Computed values

HSE06 hybrid DFT run on monoclinic CaCuPt2O6 [C2/m, #12] (remark: without scattering by spins) finished: phonon thermal conductivity along a at 300 K from the BTE with HSE06 force constants = 20.69 W/(m K), lattice thermal conductivity along the b axis at 300 K from the Boltzmann transport equation with HSE06 = 21.48 W/(m K), BTE-predicted c-direction phonon thermal conductivity κph at 300 K in HSE06 = 7.42 W/(m K), directionally averaged lattice thermal conductivity κL of the isotopically pure crystal at 300 K from the HSE06 phonon BTE = 16.04 W/(m K), lattice thermal conductivity (LTC) along the highest-LTC direction, HSE06-BTE, 300 K = 21.48 W/(m K)